Simulation summary

- Pt6AlIn (P4/mmm), P4/mmm order with 67% unlike pairs: PET-MAD-S 1.6 (machine-learned potential) atomic volume 15.5 Å3/atom
- tetragonal Ba$_{2}$Ga$_{3}$Al$_{4}$Ge (P-4m2), under biaxial strain of +3% in the (001) plane: r²SCAN+SOC atomic volume 23.7 Å3/atom